Calculated properties

* near-interface C dangling bond (three C–Si back bonds) in polar-face 4H-SiC/SiO$_2$ after F addition, distance from interface 2 0.9 Å, within 4H-SiC, (000$\bar{1}$) C-face in contact with SiO$_2$: r2SCAN (remark: one site in one model; the site was built around H, so may be tight; a lower structure may be missing; not checked against measurements) binding energy (positive if bound) relative to interstitial F 7.3 Å into the 4H-SiC (Fermi level at the VBM of 4H-SiC) 3.85 eV, binding energy (positive if bound) relative to interstitial F 7.3 Å into the 4H-SiC (Fermi level at mid-gap of 4H-SiC) 3.93 eV, binding energy (positive if bound) relative to interstitial F 7.3 Å into the 4H-SiC (Fermi level at the CBM of 4H-SiC) 1.47 eV